[harmonic transition-state theory on RPBE//rev-vdW-DF2] reaction N2H4* → 2 NH2* on Ir(211) precovered with 1.6 (MeCp) per nm², slab cell with a surface area of 1.82 nm²: log10 k_fwd (s⁻¹) at 200 °C = 12.9, log10 k_fwd (s⁻¹) at 300 °C = 13.0, log10 k_fwd (s⁻¹) at 400 °C = 13.1, log10(k_rev/s⁻¹) at 300 °C, per site at unit coverages = -9.8